First-principles data

compound & symmetry & functional & volume per atom [A^3/atom] \\
\hline
Zn$_{2}$Mg$_{2}$SSe$_{3}$ & P3m1, trigonal & rVV10 & 24.5 \\
TiTa7 & P4/mmm & HISS & 18.0 \\